Simulation summary

| crystal | space group | system | method | result |
|---|---|---|---|---|
| CuNi$_{2}$W | P4/mmm | - | HSE | DOS near E$_{F}$ (about ±0.2 eV) 0.350 states/eV per atom; mean magnitude of the group velocity on the Fermi surface 6.478 10⁵ m/s |
| H$_{6}$Mg$_{2}$Sr | P4/mmm | at a pressure of 8 GPa | MACE-MPA-0 (machine-learned potential) | lowest zone-center optical phonon frequency (negative if imaginary) 114.0 cm^-1 |